PET-OMat-S (machine-learned potential) predicts that a neutral Ta-site vacancy in a sheet of PtTa$_2$Se$_6$ (27-atom supercell, elemental reference states) has a defect formation energy of 4.83 eV.
HSE12s predicts that neutral Pt on the Sc site (11-fold site) in Sc$_6$PtTe$_2$ in #157 (calculated in a cell of 27 atoms) has an average DOS within approximately ±0.4 eV of the Fermi level of 0.665 states/eV per atom.
DFT-PBEsol gives a neutral Zn-on-Zr antisite (site 2 of 2) in ScZr4Zn5 in P4/mmm (40-atom cell, from the pure elements) a defect formation energy of 0.61 eV.
DFT-r2SCAN predicts that Cu$_8$Li$_5$Zn in #12 has a cell volume per atom of 12.1 Å³ per atom.